Computed values

r²SCAN+rVV10 gives HgTlIF2 in P2_1/m, #11 an electron mass (at 7° from [101]) of 0.38 m_e, an electron mass (at 23° from a) of 0.53 m_e and an electron mass (along b) of 1.3 m_e. r²SCAN+rVV10 predicts that Ca3Se2S in Immm, #71 has an electron density of states mass of 0.99 m_e, an effective density of conduction states at 300 K of 2.5e+19 per cm³, a distance to the next conduction band of 0.68 eV, a hole mass of 0.71 m_e, a hole density of states mass of 0.79 m_e and an effective density of valence states at 300 K of 1.8e+19 per cm³. r²SCAN shifted to the HSE06 gap gives monoclinic VInO4 in C2/m, #12 a refractive index at 589 nm (at 37° from a) of 1.98, a refractive index at 589 nm (along b) of 2.05 and a refractive index at 589 nm (at 52° from c) of 2.09. r²SCAN+rVV10 gives the Mg-Ga-Bi compound MgGaBi2 in P4/mmm, #123 an absorption of a small sphere in water (400 to 700 nm) of 9.9 μm²/μm³ and an absorption of a small sphere in water (700 to 1350 nm) of 3.4 μm²/μm³. r2SCAN gives Mg2Nb2Ir3 in R-3m a mean Bader basin volume (Mg) of 6.4 Å³, a mean Bader basin volume (Nb) of 13.8 Å³ and a mean Bader basin volume (Ir) of 27.6 Å³. r2SCAN predicts that MgCrRh2 in Fm-3m has a largest spin moment within a sphere of 2.76 μB. r2SCAN predicts that the Mn-Pd-Pt compound Mn3PdPt4 in Cmmm, #65 has a states at the Fermi level of 0.46 per eV per atom. r²SCAN+U predicts that Co2InSnO6 (cobalt indium tin oxide) in R3, #146 has an electron density of states mass of 0.22 m_e, an effective density of conduction states at 300 K of 2.6e+18 per cm³, a distance to the next conduction band of its spin of 0.58 eV, a distance to the conduction bottom of the other spin of 0.08 eV, a hole mass of 3.8 m_e and a hole density of states mass of 6.5 m_e. r2SCAN gives the Rh-Zn compound Rh5Zn3 in Cmmm, #65 a unscreened plasma energy of free electrons of 3.59 eV, a least unscreened plasma energy over polarisations of 3.36 eV, a lowest plasmon of 19.13 eV, a plasmonic quality −ε1/ε2 at 633 nm of 0.55, a sunlight absorbed by an opaque piece of 31 % and a daylight through a 10 nm film of 20 %. r²SCAN+rVV10 predicts that KTl4Cl5 (potassium thallium chloride) in Immm, #71 has a nearest neighbours (K–Cl) of 3.09 Å and a nearest neighbours (Tl–Cl) of 3.17 Å. r²SCAN+rVV10 shifted to the HSE06 gap predicts that TlIBr4 in C2/c has a refractive index at long wavelengths of 2.24, an electronic permittivity of 5.03, a refractive index at 589 nm of 2.92, a birefringence at long wavelengths of 0.482, a birefringence at 589 nm of 0.911 and an onset of direct absorption at 1 per μm of 2.01 eV. r2SCAN gives Ca7H12Cl2 in P-6 a mean Bader charge (Ca) of 1.50 e, a mean Bader charge (H) of -0.73 e and a mean Bader charge (Cl) of -0.85 e.